| Formula | Symmetry | Case | Theory | Remark | Result |
|---|---|---|---|---|---|
| Ba5SnTe6 | C2/m | Te vacancy, site 4i at 0.26 0 0.74 | r2SCAN+rVV10 with HSE06 band edges | further charges may be stable | unpaired electron number in the q = +2 state 0.00; unpaired electron number in the q = +1 state 1; unpaired electron number in the q = 0 state 0.00 |
| Ni5O4(AsO4)2(110) surface | C2/m, No. 12 | O-terminated, with O beneath | r²SCAN | - | mean in-plane tensile surface stress 1.8 N/m |
| La4MnOS6(11-20) surface | P63mc, No. 186 | S-terminated, with LaS and La2MnOS2 beneath | r²SCAN | - | filled surface-state level above E_v 0.18 eV; mean in-plane tensile surface stress 0.1 N/m |
| Cd3ZnTe4 | I-42m, No. 121 | - | r2SCAN+rVV10 | - | shortest Zn–Te bond length 2.64 angstrom; shortest Cd–Te bond length 2.81 angstrom |